Computed values

At the B2GP-PLYP-D3(BJ)//ωB97X-D3(BJ) level, the gas-phase ion-pair formation e⁻ + Co(iPr-amd)2 → Co(iPr-amd)⁺ + iPr-amd⁻ + e⁻ (iPr-amd: N,N'-diisopropylacetamidinato) (remark: not checked against measurements) shows a thermochemical threshold at 0 K of 8.26 eV.
At the CCSD(T)//ωB97X-D3(BJ) level, the gas-phase dissociative ionization e⁻ + NbF4(NHMe) → NbF3(NHMe) + F⁺ + 2 e⁻ (remark: not checked against measurements) shows a thermochemical threshold at 0 K of 22.78 eV.
According to r2SCAN-D4//ωB97X-D3(BJ), the gas-phase electron–SeH(NiPr2) collision process yielding the Se(NiPr2)⁺ fragment ion, a neutral H atom and 2 free electrons (remark: not checked against measurements) has a thermochemical threshold at 0 K of 9.78 eV.
At the PBE0-D3(BJ)//ωB97X-D3(BJ) level, the gas-phase dissociative electron attachment e⁻ + AsMe2(NEtMe) → AsMe(NEtMe) + CH3⁻ (remark: not checked against measurements) shows a thermochemical threshold at 0 K of 2.60 eV.
According to ωB97M-V//ωB97X-D3(BJ), the gas-phase ion-pair formation e⁻ + GeCl2(NMe2) → GeCl2⁻ + NMe2⁺ (rearranged) + e⁻ (remark: not checked against measurements) has a thermochemical threshold at 0 K of 5.49 eV.
According to PBE0-D3(BJ)//ωB97X-D3(BJ), the gas-phase dissociative electron attachment e⁻ + Sc(OH)(OEt)2 → Sc(OH)(OEt) + OEt⁻ (remark: not checked against measurements) has a thermochemical threshold at 0 K of 3.19 eV.
At the CCSD(T)//ωB97X-D3(BJ) level, the gas-phase dissociative electron attachment e⁻ + Y(NH2)(NMe2)2 → Y(NH2)(NMe2) + NMe2⁻ (remark: not checked against measurements) shows a thermochemical threshold at 0 K of 3.13 eV.
At the CCSD(T)//ωB97X-D3(BJ) level, the gas-phase dissociative electron attachment e⁻ + Mg(EtCp)F → Mg(EtCp) + F⁻ (remark: not checked against measurements) shows a thermochemical threshold at 0 K of 2.79 eV.